We ran r²SCAN+rVV10 on Fe2VSe4 (#12) and found that its volume is 19.1 Å³/atom.